At the r2SCAN+rVV10 level, a neutral Ge atom on Si's site in H-terminated 4H-SiC(0001) (0.98 nm² supercell) shows an average bond length between Ge in the outermost atomic layer and its host neighbors of 1.96 Å, a mean distance from Ge in the third atomic layer to its bonded host neighbours of 1.96 Å and a mean length of the Ge atom's bonds to the host (in the fifth atomic layer) of 1.95 Å.
According to r2SCAN+rVV10, a neutral Ge atom on Si's site in clean Si(001)-2x1 with its in-plane lattice constant changed by −3.0% (2.22 nm² supercell) has an average Ge–host bond length for Ge in the sixth atomic layer of 2.36 Å and a mean length of the Ge atom's bonds to the host (in the ninth atomic layer) of 2.36 Å.